{"compound": "trigonal K₃IrO₅", "space_group": "P3₁21, #152", "method": "DFT-r2SCAN", "electron effective mass [m_e]": 11.00}
{"compound": "tetragonal LaRuCuGa₂", "space_group": "P4/nmm, #129", "method": "DFT-r2SCAN", "quadrupole coupling size (Ru) [MHz]": 134, "highest NQR line (Ru) [MHz]": 40.3, "field gradient Vzz (Cu) [×10²¹ V/m²]": -0.75, "field gradient's asymmetry (Cu)": 0.00, "quadrupole coupling size (Cu) [MHz]": 3.99, "highest NQR line (Cu) [MHz]": 2.00}
{"compound": "tetragonal Gd₂VZnAs₂O₂", "space_group": "P4̄m2, #115", "method": "DFT-r2SCAN", "unscreened plasma energy of free electrons [eV]": 1.84, "lowest plasmon [eV]": 15.23, "sunlight absorbed by an opaque piece [%]": 71, "daylight through a 10 nm film [%]": 67, "mean interband ε2 from 800 to 2500 nm": 6.6}
{"compound": "Ni3P", "space_group": "P42/n", "method": "DFT-r2SCAN", "elastic constant (C11) [GPa]": 271, "elastic constant (C12) [GPa]": 200, "elastic constant (C13) [GPa]": 186, "elastic constant (C33) [GPa]": 294, "elastic constant (C44) [GPa]": 71.9, "elastic constant (C66) [GPa]": 76.0}
{"compound": "tetragonal Sr₂MgIr₃Sn₄", "space_group": "P4̄m2, #115", "system": "193Ir Mössbauer spectrum", "method": "DFT-r2SCAN", "mean isomer shift against Ir metal [mm/s]": 0.07}
{"compound": "rhombohedral Na₃PtGa₃O₈", "space_group": "R3̄m, #166", "method": "DFT-r2SCAN", "electron mass (in the ab plane) [m_e]": 0.76, "electron mass (along c) [m_e]": 1.8}
{"compound": "HfTaCr", "space_group": "Imma", "method": "DFT-r2SCAN", "mean Bader basin volume (Hf) [Å³]": 16.0, "mean Bader basin volume (Ta) [Å³]": 21.2, "mean Bader basin volume (Cr) [Å³]": 16.3}
{"compound": "tetragonal K₂GaI₅", "space_group": "I4mm, #107", "method": "r²SCAN+rVV10", "electron effective mass [m_e]": 0.49}